We ran TPSS on monoclinic MgZnO₂ (Cm, no. 8) (ε_[010] = +2.4%, uniaxial) and found that its mh* (harmonic average over directions) is 1.006 m₀.

When monoclinic ZrGeSiO₆ (P2, no. 3) is calculated with mBJ (remark: doubtful), the mh* (harmonic average over directions) is 3.930 m₀.

When tetragonal Ba₂ZrTiO₆ (P4/mmm, no. 123) (at p = 8 GPa) is calculated with r2SCAN (remark: doubtful), the mh* (harmonic average over directions) is 1.160 m₀.

We ran LDA on tetragonal Hf₃ZrO₈ (P4̄2m, no. 111) (ε_[001] = -3%, uniaxial) (remark: doubtful) and found that its mh* (harmonic average over directions) is 1.642 m₀.

When a two-dimensional crystal of molybdenum disulfide (MoS₂) (uniaxial strain εxx = +1%, x ∥ shortest lattice vector) is calculated with non-SCC DFTB+LJ (tight binding), the mh* (harmonic average over directions) is 0.672 m₀, the E_strain is 1.334 meV/atom and the uniaxial stress as force per unit width (positive for tension) is 1.378 N/m.

When orthorhombic scandium tantalate (ScTaO₄) (Cmc2₁, no. 36) (at p = 5 GPa) is calculated with PBE (remark: doubtful), the mh* (harmonic average over directions) is 2.614 m₀.

We ran optB88-vdW on orthorhombic tantalum pentoxide (Ta₂O₅) (Pmm2, no. 25) (ε_[010] = +3%, uniaxial) and found that its mh* (harmonic average over directions) is 1.794 m₀.

We ran PBEsol on orthorhombic hafnium titanate (HfTiO₄) (Pmmm, no. 47) (ε_[100] = -1.2%, uniaxial) and found that its mh* (harmonic average over directions) is 2.385 m₀, its E_strain is 2.053 meV/atom and its uniaxial normal stress (compression negative) is -4.666 GPa.

We ran PBEsol on InGaAlP3 (P3m1) (on the lattice of InGaAlAs3) and found that its mh* (harmonic average over directions) is 0.159 m₀, its Hill shear modulus is 38.27 GPa, its Hill-averaged Young's modulus is 89.47 GPa, its stiffness matrix element C11 is 100.1 GPa and its stiffness matrix element C12 is 19.94 GPa.

We ran r2SCAN on monoclinic LuScSi₂O₇ (C2, no. 5) and found that its mh* (harmonic average over directions) is 3.140 m₀.

When jadeite (NaAlSi2O6) (C2/c) (-0.75% biaxial strain in the (001) plane) is calculated with PBE, the mh* (harmonic average over directions) is 2.790 m₀, the E_strain is 1.099 meV/atom and the average of the two in-plane principal stresses (tension taken as positive) is -1.972 GPa.

When monoclinic WMo₃S₃Te₅ (Cm, no. 8) (+2.4% shear deformation between [010] and [001]) is calculated with optB88-vdW, the mh* (harmonic average over directions) is 1.956 m₀.